Relaxed structures from a DFT study of Pt(PF3) adsorbed on Si-terminated PtSi(011) (axes b < a < c) precovered with 10.1 Si per nm²

They can include metastable forms and reference structures, such as a clean host or a free molecule. Learned potentials proposed many of the starting structures, and made any amorphous part.

A slab (F3PPt49Si64), relaxed in rev-vdW-DF2 with the first 48 atoms held:
117
Lattice="13.2958 0 0 -5.9615 11.8844 0 0 0 27.5" pbc="T T F"
Si 6.135 1.099 6
Si 12.101 1.52 6
Si 1.321 4.07 6
Si 7.286 4.491 6
Si -3.494 7.041 6
Si 2.472 7.462 6
Si 4.988 10.012 6
Si -2.342 10.433 6
Pt 3.877 0.831 6.859
Pt 8.06 2.352 6.859
Pt -0.938 3.802 6.859
Pt 3.245 5.323 6.859
Pt 7.544 6.773 6.859
Pt -1.569 8.294 6.859
Pt 2.729 9.744 6.859
Pt 6.912 11.265 6.859
Pt 10.164 0.376 7.21
Pt 1.167 1.826 7.21
Pt 5.35 3.347 7.21
Pt 9.648 4.797 7.21
Pt 0.535 6.318 7.21
Pt 4.834 7.768 7.21
Pt -4.279 9.289 7.21
Pt 0.019 10.739 7.21
Si 7.906 0.108 8.069
Si 10.422 2.658 8.069
Si 3.091 3.079 8.069
Si 5.607 5.629 8.069
Si -1.723 6.051 8.069
Si 0.793 8.601 8.069
Si 6.758 9.022 8.069
Si -4.021 11.572 8.069
Si 4.608 0.151 9.099
Si 7.124 2.701 9.099
Si -0.206 3.122 9.099
Si 2.31 5.672 9.099
Si 8.275 6.093 9.099
Si -2.505 8.643 9.099
Si 3.461 9.065 9.099
Si 5.977 11.615 9.099
Pt 0.567 0.984 9.958
Pt 4.866 2.433 9.958
Pt 9.049 3.955 9.958
Pt 0.051 5.405 9.958
Pt 4.234 6.926 9.958
Pt 8.533 8.376 9.958
Pt -0.58 9.897 9.958
Pt 3.719 11.347 9.958
Pt 6.979 0.464 10.305
Pt 11.16 1.997 10.27
Pt 2.174 3.45 10.29
Pt 6.339 4.958 10.276
Pt -2.636 6.404 10.289
Pt 1.55 7.947 10.283
Pt 5.845 9.405 10.315
Pt -3.287 10.916 10.31
Si 2.885 1.295 11.238
Si 8.898 1.689 11.209
Si -1.895 4.246 11.212
Si 4.084 4.669 11.229
Si 6.549 7.226 11.193
Si -0.688 7.623 11.193
Si 1.759 10.206 11.254
Si 7.736 10.648 11.305
Si 9.176 7.522 12.134
Si -0.383 1.195 12.244
Si 5.446 1.656 12.211
Si 8.081 4.177 12.211
Si 0.698 4.67 12.208
Si 3.332 7.184 12.231
Si -1.521 10.131 12.197
Si 4.375 10.594 12.237
Pt 10.63 0.997 12.88
Pt 1.486 2.547 12.908
Pt 5.791 3.912 12.892
Pt 10.021 5.468 12.917
Pt 1.068 6.928 12.912
Pt -3.806 9.751 12.855
Pt 5.256 8.497 12.986
Pt 0.324 11.443 12.958
Pt 3.514 0.553 13.549
Pt 7.899 1.984 13.49
Pt -1.222 3.532 13.517
Pt 3.132 4.966 13.538
Pt 7.238 6.355 13.469
Pt -1.583 7.883 13.485
Pt 2.489 9.477 13.554
Pt 6.761 10.94 13.755
Si 7.654 8.637 14.118
Si 3.957 2.791 14.53
Si 9.722 3.369 14.488
Si -0.795 5.751 14.519
Si 4.946 6.315 14.547
Si 0.158 9.295 14.51
Si 2.776 11.751 14.529
Si 1.252 0.496 14.6
Si 6.242 2.998 15.233
Si 8.867 5.469 15.234
Si -3.029 8.959 15.173
Si 10.954 0.347 15.268
Si 0.409 2.596 15.27
Si 1.472 6.021 15.257
Si 4.13 8.462 15.287
Si -0.861 11.356 15.276
Si 6.986 0.842 15.898
Si -2.547 6.769 15.93
Si 11.434 2.546 16.046
Si 2.299 3.905 15.96
Si 6.623 5.261 15.966
Si 1.844 8.293 15.986
Si 7.966 10.069 15.975
Si 5.628 10.175 16.123
Pt -3.138 11.139 16.12
P 3.022 0.388 18.031
F 4.186 1.437 18.25
F 1.816 1.273 18.547
F -2.723 11.438 19.354

A slab (F3PPt49Si64), relaxed in rev-vdW-DF2 with the first 48 atoms held:
117
Lattice="13.2958 0 0 -5.9615 11.8844 0 0 0 27.5" pbc="T T F"
Si 6.135 1.099 6
Si 12.101 1.52 6
Si 1.321 4.07 6
Si 7.286 4.491 6
Si -3.494 7.041 6
Si 2.472 7.462 6
Si 4.988 10.012 6
Si -2.342 10.433 6
Pt 3.877 0.831 6.859
Pt 8.06 2.352 6.859
Pt -0.938 3.802 6.859
Pt 3.245 5.323 6.859
Pt 7.544 6.773 6.859
Pt -1.569 8.294 6.859
Pt 2.729 9.744 6.859
Pt 6.912 11.265 6.859
Pt 10.164 0.376 7.21
Pt 1.167 1.826 7.21
Pt 5.35 3.347 7.21
Pt 9.648 4.797 7.21
Pt 0.535 6.318 7.21
Pt 4.834 7.768 7.21
Pt -4.279 9.289 7.21
Pt 0.019 10.739 7.21
Si 7.906 0.108 8.069
Si 10.422 2.658 8.069
Si 3.091 3.079 8.069
Si 5.607 5.629 8.069
Si -1.723 6.051 8.069
Si 0.793 8.601 8.069
Si 6.758 9.022 8.069
Si -4.021 11.572 8.069
Si 4.608 0.151 9.099
Si 7.124 2.701 9.099
Si -0.206 3.122 9.099
Si 2.31 5.672 9.099
Si 8.275 6.093 9.099
Si -2.505 8.643 9.099
Si 3.461 9.065 9.099
Si 5.977 11.615 9.099
Pt 0.567 0.984 9.958
Pt 4.866 2.433 9.958
Pt 9.049 3.955 9.958
Pt 0.051 5.405 9.958
Pt 4.234 6.926 9.958
Pt 8.533 8.376 9.958
Pt -0.58 9.897 9.958
Pt 3.719 11.347 9.958
Pt 6.973 0.472 10.303
Pt 11.161 1.998 10.281
Pt 2.178 3.448 10.281
Pt 6.34 4.964 10.29
Pt -2.657 6.41 10.268
Pt 1.535 7.926 10.281
Pt 5.84 9.385 10.276
Pt -3.289 10.909 10.337
Si 8.893 1.697 11.212
Si -1.906 4.262 11.211
Si 4.085 4.657 11.239
Si 6.583 7.224 11.212
Si -0.72 7.615 11.158
Si 1.796 10.197 11.182
Si 7.761 10.609 11.214
Si 2.899 1.301 11.275
Si -0.386 1.246 12.217
Si 5.471 1.681 12.216
Si 8.057 4.176 12.193
Si 0.71 4.68 12.206
Si 3.292 7.138 12.221
Si -1.641 10.126 12.192
Si 4.382 10.609 12.205
Si 9.173 7.681 12.274
Pt 10.604 1.025 12.902
Pt 1.492 2.56 12.918
Pt 5.809 3.95 12.917
Pt 9.938 5.467 12.869
Pt 5.198 8.441 12.893
Pt 0.284 11.367 12.893
Pt 1.011 6.983 12.959
Pt -3.86 10.013 13.075
Pt -1.773 7.861 13.382
Pt 6.688 10.928 13.433
Pt 7.914 1.962 13.513
Pt -1.211 3.491 13.485
Pt 7.259 6.481 13.55
Pt 2.536 9.451 13.489
Pt 3.551 0.644 13.647
Pt 3.121 4.969 13.557
Si 0.198 9.176 14.085
Si 7.514 8.757 14.395
Si 9.778 3.331 14.467
Si -0.734 5.662 14.496
Si 4.935 6.353 14.529
Si 2.863 11.711 14.484
Si 1.306 0.215 14.596
Si 4.031 2.823 14.597
Si 11.091 0.129 15.236
Si 0.485 2.408 15.219
Si 8.874 5.433 15.215
Si -0.68 11.745 15.157
Si 6.313 3.063 15.266
Si 1.5 5.97 15.286
Si 4.141 8.499 15.278
Si -2.45 6.634 15.748
Si -2.191 8.926 15.661
Si -4.253 9.995 15.706
Si 7.245 0.992 16
Si 11.501 2.376 15.97
Si 2.3 3.825 15.958
Si 6.641 5.329 16.023
Si 1.904 8.261 15.98
Si 5.95 9.924 15.965
Pt -0.072 9.702 16.407
P -0.305 10.183 18.606
F -0.844 11.609 19.012
F -1.325 9.302 19.422
F 0.911 10.119 19.608

A slab (F3PPt49Si64), relaxed in rev-vdW-DF2 with the first 48 atoms held:
117
Lattice="13.2958 0 0 -5.9615 11.8844 0 0 0 27.5" pbc="T T F"
Si 6.135 1.099 6
Si 12.101 1.52 6
Si 1.321 4.07 6
Si 7.286 4.491 6
Si -3.494 7.041 6
Si 2.472 7.462 6
Si 4.988 10.012 6
Si -2.342 10.433 6
Pt 3.877 0.831 6.859
Pt 8.06 2.352 6.859
Pt -0.938 3.802 6.859
Pt 3.245 5.323 6.859
Pt 7.544 6.773 6.859
Pt -1.569 8.294 6.859
Pt 2.729 9.744 6.859
Pt 6.912 11.265 6.859
Pt 10.164 0.376 7.21
Pt 1.167 1.826 7.21
Pt 5.35 3.347 7.21
Pt 9.648 4.797 7.21
Pt 0.535 6.318 7.21
Pt 4.834 7.768 7.21
Pt -4.279 9.289 7.21
Pt 0.019 10.739 7.21
Si 7.906 0.108 8.069
Si 10.422 2.658 8.069
Si 3.091 3.079 8.069
Si 5.607 5.629 8.069
Si -1.723 6.051 8.069
Si 0.793 8.601 8.069
Si 6.758 9.022 8.069
Si -4.021 11.572 8.069
Si 4.608 0.151 9.099
Si 7.124 2.701 9.099
Si -0.206 3.122 9.099
Si 2.31 5.672 9.099
Si 8.275 6.093 9.099
Si -2.505 8.643 9.099
Si 3.461 9.065 9.099
Si 5.977 11.615 9.099
Pt 0.567 0.984 9.958
Pt 4.866 2.433 9.958
Pt 9.049 3.955 9.958
Pt 0.051 5.405 9.958
Pt 4.234 6.926 9.958
Pt 8.533 8.376 9.958
Pt -0.58 9.897 9.958
Pt 3.719 11.347 9.958
Pt 6.973 0.472 10.303
Pt 11.161 1.998 10.281
Pt 2.177 3.448 10.281
Pt 6.34 4.964 10.29
Pt -2.657 6.41 10.268
Pt 1.535 7.926 10.281
Pt 5.84 9.385 10.276
Pt -3.289 10.909 10.337
Si 8.893 1.697 11.212
Si -1.906 4.262 11.211
Si 4.085 4.657 11.238
Si 6.583 7.224 11.212
Si -0.72 7.615 11.158
Si 1.797 10.197 11.183
Si 7.761 10.609 11.214
Si 2.898 1.301 11.275
Si -0.386 1.247 12.217
Si 5.471 1.68 12.215
Si 8.057 4.176 12.193
Si 0.71 4.68 12.206
Si 3.293 7.139 12.221
Si -1.641 10.126 12.192
Si 4.382 10.609 12.205
Si 9.173 7.681 12.273
Pt 10.604 1.025 12.902
Pt 1.492 2.561 12.918
Pt 5.808 3.95 12.917
Pt 9.938 5.466 12.869
Pt 5.199 8.441 12.893
Pt 0.284 11.367 12.892
Pt 1.011 6.983 12.959
Pt -3.861 10.013 13.074
Pt -1.774 7.861 13.381
Pt 6.688 10.929 13.433
Pt 7.914 1.962 13.514
Pt -1.211 3.491 13.486
Pt 7.26 6.481 13.549
Pt 2.537 9.45 13.49
Pt 3.551 0.644 13.647
Pt 3.122 4.97 13.557
Si 0.199 9.174 14.083
Si 7.515 8.757 14.392
Si 9.778 3.331 14.467
Si -0.733 5.662 14.496
Si 4.936 6.353 14.529
Si 2.862 11.71 14.485
Si 1.306 0.215 14.597
Si 4.031 2.823 14.597
Si 11.091 0.129 15.236
Si 0.485 2.408 15.219
Si 8.875 5.434 15.215
Si -0.68 11.745 15.156
Si 6.313 3.063 15.266
Si 1.501 5.97 15.286
Si 4.143 8.498 15.279
Si -2.449 6.636 15.746
Si -2.188 8.928 15.663
Si -4.253 9.995 15.705
Si 7.244 0.992 16.001
Si 11.501 2.376 15.971
Si 2.3 3.825 15.957
Si 6.641 5.329 16.023
Si 1.907 8.26 15.981
Si 5.953 9.925 15.965
Pt -0.066 9.703 16.404
P -0.272 10.19 18.605
F -1.08 11.479 19.025
F -1.025 9.139 19.506
F 0.993 10.424 19.515

A slab (F3PPt49Si64), relaxed in rev-vdW-DF2 with the first 48 atoms held:
117
Lattice="13.2958 0 0 -5.9615 11.8844 0 0 0 27.5" pbc="T T F"
Si 6.135 1.099 6
Si 12.101 1.52 6
Si 1.321 4.07 6
Si 7.286 4.491 6
Si -3.494 7.041 6
Si 2.472 7.462 6
Si 4.988 10.012 6
Si -2.342 10.433 6
Pt 3.877 0.831 6.859
Pt 8.06 2.352 6.859
Pt -0.938 3.802 6.859
Pt 3.245 5.323 6.859
Pt 7.544 6.773 6.859
Pt -1.569 8.294 6.859
Pt 2.729 9.744 6.859
Pt 6.912 11.265 6.859
Pt 10.164 0.376 7.21
Pt 1.167 1.826 7.21
Pt 5.35 3.347 7.21
Pt 9.648 4.797 7.21
Pt 0.535 6.318 7.21
Pt 4.834 7.768 7.21
Pt -4.279 9.289 7.21
Pt 0.019 10.739 7.21
Si 7.906 0.108 8.069
Si 10.422 2.658 8.069
Si 3.091 3.079 8.069
Si 5.607 5.629 8.069
Si -1.723 6.051 8.069
Si 0.793 8.601 8.069
Si 6.758 9.022 8.069
Si -4.021 11.572 8.069
Si 4.608 0.151 9.099
Si 7.124 2.701 9.099
Si -0.206 3.122 9.099
Si 2.31 5.672 9.099
Si 8.275 6.093 9.099
Si -2.505 8.643 9.099
Si 3.461 9.065 9.099
Si 5.977 11.615 9.099
Pt 0.567 0.984 9.958
Pt 4.866 2.433 9.958
Pt 9.049 3.955 9.958
Pt 0.051 5.405 9.958
Pt 4.234 6.926 9.958
Pt 8.533 8.376 9.958
Pt -0.58 9.897 9.958
Pt 3.719 11.347 9.958
Pt 6.979 0.464 10.305
Pt 11.16 1.997 10.27
Pt 2.174 3.45 10.29
Pt 6.339 4.958 10.276
Pt -2.636 6.404 10.289
Pt 1.55 7.947 10.283
Pt 5.845 9.405 10.315
Pt -3.287 10.916 10.31
Si 2.885 1.295 11.238
Si 8.898 1.69 11.209
Si -1.895 4.246 11.212
Si 4.084 4.669 11.229
Si 6.549 7.226 11.192
Si -0.687 7.623 11.193
Si 1.759 10.206 11.254
Si 7.736 10.649 11.305
Si 9.176 7.522 12.134
Si -0.383 1.195 12.245
Si 5.446 1.657 12.212
Si 8.08 4.178 12.211
Si 0.699 4.67 12.208
Si 3.332 7.185 12.231
Si -1.522 10.131 12.197
Si 4.375 10.594 12.237
Pt 10.63 0.997 12.879
Pt 1.486 2.547 12.909
Pt 5.79 3.914 12.892
Pt 10.02 5.468 12.917
Pt 1.068 6.928 12.912
Pt -3.807 9.752 12.854
Pt 5.256 8.497 12.987
Pt 0.324 11.442 12.956
Pt 3.514 0.554 13.549
Pt 7.897 1.984 13.49
Pt -1.222 3.532 13.517
Pt 3.132 4.967 13.537
Pt 7.239 6.356 13.468
Pt -1.584 7.882 13.484
Pt 2.489 9.476 13.554
Pt 6.76 10.941 13.756
Si 7.654 8.639 14.118
Si 3.956 2.792 14.53
Si 9.721 3.369 14.488
Si -0.797 5.752 14.519
Si 4.946 6.316 14.547
Si 0.157 9.296 14.509
Si 2.774 11.752 14.527
Si 1.251 0.496 14.6
Si 6.24 2.998 15.234
Si 8.867 5.47 15.235
Si -3.031 8.96 15.172
Si 10.952 0.347 15.268
Si 0.408 2.597 15.271
Si 1.47 6.022 15.257
Si 4.128 8.462 15.287
Si -0.862 11.356 15.275
Si 6.987 0.842 15.899
Si -2.548 6.772 15.931
Si 11.433 2.546 16.046
Si 2.297 3.907 15.958
Si 6.623 5.261 15.963
Si 1.842 8.294 15.986
Si 7.965 10.071 15.976
Si 5.627 10.175 16.121
Pt -3.139 11.139 16.12
P 3.036 0.389 18.028
F 4.186 1.458 18.225
F 1.826 1.255 18.569
F -2.668 11.444 19.347

A slab (F3PPt49Si64), relaxed in rev-vdW-DF2 with the first 48 atoms held:
117
Lattice="13.2958 0 0 -5.9615 11.8844 0 0 0 27.5" pbc="T T F"
Si 6.135 1.099 6
Si 12.101 1.52 6
Si 1.321 4.07 6
Si 7.286 4.491 6
Si -3.494 7.041 6
Si 2.472 7.462 6
Si 4.988 10.012 6
Si -2.342 10.433 6
Pt 3.877 0.831 6.859
Pt 8.06 2.352 6.859
Pt -0.938 3.802 6.859
Pt 3.245 5.323 6.859
Pt 7.544 6.773 6.859
Pt -1.569 8.294 6.859
Pt 2.729 9.744 6.859
Pt 6.912 11.265 6.859
Pt 10.164 0.376 7.21
Pt 1.167 1.826 7.21
Pt 5.35 3.347 7.21
Pt 9.648 4.797 7.21
Pt 0.535 6.318 7.21
Pt 4.834 7.768 7.21
Pt -4.279 9.289 7.21
Pt 0.019 10.739 7.21
Si 7.906 0.108 8.069
Si 10.422 2.658 8.069
Si 3.091 3.079 8.069
Si 5.607 5.629 8.069
Si -1.723 6.051 8.069
Si 0.793 8.601 8.069
Si 6.758 9.022 8.069
Si -4.021 11.572 8.069
Si 4.608 0.151 9.099
Si 7.124 2.701 9.099
Si -0.206 3.122 9.099
Si 2.31 5.672 9.099
Si 8.275 6.093 9.099
Si -2.505 8.643 9.099
Si 3.461 9.065 9.099
Si 5.977 11.615 9.099
Pt 0.567 0.984 9.958
Pt 4.866 2.433 9.958
Pt 9.049 3.955 9.958
Pt 0.051 5.405 9.958
Pt 4.234 6.926 9.958
Pt 8.533 8.376 9.958
Pt -0.58 9.897 9.958
Pt 3.719 11.347 9.958
Pt 6.973 0.471 10.305
Pt 11.16 1.998 10.281
Pt 2.178 3.448 10.281
Pt 6.339 4.963 10.289
Pt -2.657 6.41 10.269
Pt 1.536 7.927 10.281
Pt 5.839 9.385 10.276
Pt -3.289 10.909 10.339
Si 8.894 1.697 11.21
Si -1.905 4.261 11.211
Si 4.084 4.658 11.239
Si 6.582 7.223 11.209
Si -0.719 7.615 11.157
Si 1.796 10.198 11.185
Si 7.761 10.609 11.213
Si 2.899 1.301 11.275
Si -0.386 1.25 12.217
Si 5.469 1.679 12.216
Si 8.056 4.175 12.192
Si 0.712 4.681 12.207
Si 3.294 7.139 12.222
Si -1.64 10.127 12.193
Si 4.382 10.611 12.205
Si 9.174 7.679 12.27
Pt 10.605 1.028 12.903
Pt 1.495 2.56 12.918
Pt 5.807 3.948 12.915
Pt 9.938 5.465 12.868
Pt 5.201 8.444 12.895
Pt 0.285 11.368 12.897
Pt 1.012 6.984 12.959
Pt -3.861 10.01 13.079
Pt -1.773 7.86 13.38
Pt 6.687 10.933 13.432
Pt 7.913 1.962 13.51
Pt -1.208 3.493 13.486
Pt 7.257 6.475 13.546
Pt 2.54 9.45 13.493
Pt 3.123 4.971 13.559
Pt 3.552 0.639 13.65
Si 0.201 9.176 14.084
Si 7.512 8.755 14.371
Si 9.778 3.329 14.464
Si -0.733 5.666 14.498
Si 4.936 6.352 14.531
Si 2.863 11.71 14.485
Si 1.305 0.221 14.592
Si 4.031 2.821 14.597
Si 11.091 0.135 15.237
Si 0.485 2.413 15.221
Si 8.873 5.429 15.212
Si -0.685 11.726 15.165
Si 6.314 3.061 15.262
Si 1.502 5.973 15.288
Si 4.149 8.501 15.282
Si -2.217 8.928 15.65
Si -2.455 6.633 15.747
Si -4.283 9.999 15.716
Si 7.243 0.988 15.992
Si 11.502 2.382 15.973
Si 2.302 3.827 15.959
Si 6.641 5.325 16.023
Si 1.907 8.265 15.978
Si 5.962 9.935 15.967
Pt -0.09 9.675 16.41
P -0.327 10.04 18.628
F -1.686 10.642 19.16
F 0.659 11.019 19.37
F -0.24 8.809 19.607

A slab (Pt48Si64), relaxed in rev-vdW-DF2 with the first 48 atoms held:
112
Lattice="13.2958 0 0 -5.9615 11.8844 0 0 0 27.5" pbc="T T F"
Si 6.135 1.099 6
Si 12.101 1.52 6
Si 1.321 4.07 6
Si 7.286 4.491 6
Si -3.494 7.041 6
Si 2.472 7.462 6
Si 4.988 10.012 6
Si -2.342 10.433 6
Pt 3.877 0.831 6.859
Pt 8.06 2.352 6.859
Pt -0.938 3.802 6.859
Pt 3.245 5.323 6.859
Pt 7.544 6.773 6.859
Pt -1.569 8.294 6.859
Pt 2.729 9.744 6.859
Pt 6.912 11.265 6.859
Pt 10.164 0.376 7.21
Pt 1.167 1.826 7.21
Pt 5.35 3.347 7.21
Pt 9.648 4.797 7.21
Pt 0.535 6.318 7.21
Pt 4.834 7.768 7.21
Pt -4.279 9.289 7.21
Pt 0.019 10.739 7.21
Si 7.906 0.108 8.069
Si 10.422 2.658 8.069
Si 3.091 3.079 8.069
Si 5.607 5.629 8.069
Si -1.723 6.051 8.069
Si 0.793 8.601 8.069
Si 6.758 9.022 8.069
Si -4.021 11.572 8.069
Si 4.608 0.151 9.099
Si 7.124 2.701 9.099
Si -0.206 3.122 9.099
Si 2.31 5.672 9.099
Si 8.275 6.093 9.099
Si -2.505 8.643 9.099
Si 3.461 9.065 9.099
Si 5.977 11.615 9.099
Pt 0.567 0.984 9.958
Pt 4.866 2.433 9.958
Pt 9.049 3.955 9.958
Pt 0.051 5.405 9.958
Pt 4.234 6.926 9.958
Pt 8.533 8.376 9.958
Pt -0.58 9.897 9.958
Pt 3.719 11.347 9.958
Pt 6.973 0.458 10.337
Pt 11.155 1.998 10.275
Pt 2.17 3.449 10.28
Pt 6.338 4.949 10.28
Pt -2.642 6.413 10.279
Pt 1.547 7.938 10.275
Pt 5.839 9.393 10.283
Pt -3.285 10.912 10.332
Si 8.888 1.7 11.223
Si -1.908 4.255 11.21
Si 4.08 4.657 11.228
Si 6.574 7.216 11.178
Si -0.692 7.619 11.173
Si 1.769 10.2 11.231
Si 7.755 10.635 11.245
Si 2.877 1.302 11.258
Si -0.409 1.241 12.222
Si 5.425 1.633 12.217
Si 8.062 4.17 12.207
Si 0.688 4.696 12.216
Si 3.33 7.151 12.229
Si 9.214 7.628 12.199
Si -1.552 10.121 12.175
Si 4.406 10.615 12.222
Pt 10.601 1.031 12.895
Pt 1.452 2.566 12.903
Pt 5.782 3.891 12.893
Pt 9.972 5.478 12.892
Pt 1.062 6.969 12.937
Pt 5.259 8.467 12.937
Pt -3.783 9.9 13.02
Pt 0.298 11.407 13.013
Pt -1.666 7.843 13.412
Pt 7.903 1.985 13.533
Pt -1.239 3.557 13.516
Pt 3.123 4.959 13.539
Pt 7.233 6.352 13.479
Pt 2.561 9.452 13.498
Pt 6.708 10.942 13.537
Pt 3.448 0.59 13.624
Si 7.566 8.658 14.077
Si 0.223 9.184 14.342
Si 9.721 3.416 14.509
Si 2.762 11.715 14.513
Si 1.237 0.383 14.601
Si 3.978 2.784 14.558
Si -0.79 5.752 14.555
Si 4.956 6.279 14.553
Si 0.411 2.534 15.243
Si 6.278 2.958 15.239
Si 8.898 5.565 15.234
Si -1.04 11.277 15.166
Si 10.955 0.284 15.259
Si 1.489 6.021 15.271
Si 4.197 8.464 15.259
Si -2.674 9.301 15.296
Si -2.486 6.926 15.81
Si -5.017 10.124 15.812
Si 6.899 0.71 15.863
Si 2.284 3.874 15.935
Si 11.437 2.499 16.01
Si 6.652 5.235 15.979
Si 1.878 8.321 15.963
Si 5.836 10.126 15.995
